Calculated properties

Calculations on a F–H defect pair (F$_\text{O}$–H$_\text{i}$) in α-aluminium oxide (charge 0, atom: O with 4 Al at 1.89 to 2.02 Å, 2.6 Å from the defect) with DFT-r2SCAN yield a ground-state Bader charge of O of -1.67 e and a Bader charge difference Δq of O (defective minus pristine crystal) of 0.00 e.

With DFT-r2SCAN, we obtain for a B substitutional on Hf (B$_\text{Hf}$) in monoclinic hafnium dioxide (No. 14) (charge -1, atom: O with 3 Hf at 2.06 to 2.11 Å, 2.3 Å from the defect) a ground-state Bader charge of O of -1.28 e and a Bader charge difference Δq of O (defective minus pristine crystal) of 0.07 e.